Simulation summary

compound, symmetry, case, functional, remark, result
zinc-blende GeSi, -, B at an interstitial site, HSE06, the guest may have taken a host atom's site; this charge state isn't settled, "shortest B–Si bond length, q = +1 2.05 Å"
alpha-Si3N4, -, "B on the N site, substitutional site 2a, coordination number 3 with Si ligands, mean bond length at the site 1.73 Å", r2SCAN, -, "shortest B–Si bond length, q = -1 1.84 Å; boron displacement from the lattice site in the -1 charge state 0.05 Å; shortest B–Si bond length, q = -2 1.78 Å; boron displacement from the lattice site in the -2 charge state 0.05 Å"
GeSi3, P-4m2, "B at an interstitial site, ordered alloy", HSE06, the guest may have taken a host atom's site; this charge state isn't settled, "shortest B–Si bond length, q = +1 2.05 Å"